Calculated properties

tetragonal Sn5BiSb4 (space group I4/mmm, no. 139); r2SCAN meta-GGA; mean atomic volume: 29.4 A^3/atom
monoclinic Zr7SnNb2C4N6 (space group Cm, no. 8), pair in the middle configuration; r2SCAN meta-GGA; density of states within about 0.4 eV of the Fermi energy: 0.243 states/eV per atom
alpha-FeSi2, platinum incorporated on the silicon sublattice (PtSi), 6.25% Pt substitution; BEEF-vdW; density of states within about 0.4 eV of the Fermi energy: 0.390 states/eV per atom
tetragonal BaTiO3, tungsten incorporated on the titanium sublattice (WTi), on 1 of 8 sublattice sites; HSE06 hybrid DFT; computed maximum bandgap in the neighbourhood of the Fermi energy: 2.904 eV; computed ε(lowest unoccupied) − ε(highest occupied): 0.000 eV; vs expt.: BaTiO3 (P4mm): band gap 3.1 eV (undoped, approximate)
Ga8P2As5Sb (space group Pm); r2SCAN meta-GGA; lattice constant a: 6.928 Å; b-axis lattice constant: 3.998 Å; lattice constant c: 13.18 Å
BaAu2SnS4 (space group C2221); HSE06 hybrid DFT; lattice constant a: 6.656 Å; b-axis lattice constant: 11.28 Å; lattice constant c: 11.28 Å
pseudowollastonite-type SrSiO3, indium incorporated on the strontium sublattice (InSr) (site 2 of 2), on 1 of 6 sublattice sites; DD-RSH-CAM (remark: doubtful); computed maximum bandgap in the neighbourhood of the Fermi energy: 3.542 eV
AgBiSF2 (space group Cmcm), (100) surface, 7.6 Å film; SG4; ionization potential (IP): 6.08 eV